r2SCAN run on Ga10Ge2O19 (space group Cmc21) finished: V/N = 12.2 Å³/atom
r2SCANh run on Bi3GaTa12O36 (space group Cm) finished: V/N = 12.8 Å³/atom
r2SCAN run on Ga5As3Te3 (space group Pmm2) finished: V/N = 26.6 Å³/atom
PBEsol run on Ta11WSi24 (space group C2) finished: V/N = 14.2 Å³/atom
HSE06+D3 run on ordered Na2Se0.5S0.5 (space group P4/mmm) finished: V/N = 22.8 Å³/atom
r2SCAN+U run on CaHoV2O6 (space group Pc) finished: V/N = 10.9 Å³/atom
PBEsol run on ordered Zr0.125Ti0.875N (space group Fm-3m) finished: V/N = 9.6 Å³/atom
r2SCAN run on OsGe (space group P213) finished: V/N = 14.7 Å³/atom
r2SCAN+U+rVV10 run on NiMnSc2O6 (space group P21/c) finished: V/N = 9.8 Å³/atom
r2SCAN run on Zr2GaSi (space group Amm2) finished: V/N = 18.4 Å³/atom
r2SCAN run on TiP4O12 (space group Pbcn) finished: V/N = 13.9 Å³/atom
r2SCAN+rVV10 run on Ba3ZnO4 (space group R-3c) finished: V/N = 18.4 Å³/atom